Task: estimate the TASK result for Ir2Ca3Si4 (C2/m).
Answer: average DOS within approximately ±0.4 eV of the Fermi level 0.358 states/eV per atom

Task: estimate the DFT (PBEsol) result for Ni6PdCo2 (C2/m).
Answer: min. internuclear distance 2.417 Å

Q: What does DFT (r2SCAN) give for the (11-20) surface of InGa4P4As (R3m) (7.9 Å film)?
A: The electron affinity (EA) is 4.0 eV.

Task: estimate the hybrid DFT (HSE06) result for Co on the Mg site in orthorhombic MgSiN2 (1 of 8 replaced).
Answer: theoretical widest gap in the density of states around EF 4.302 eV, theoretical E_gap (HOMO-LUMO) 4.302 eV, net μ_spin per cell 3 μ_B and largest single-site spin moment (m_max) 2.558 μ_B
As measured, undoped MgSiN2 (Pna21) has a band gap of 5.6 eV (X-ray emission and absorption).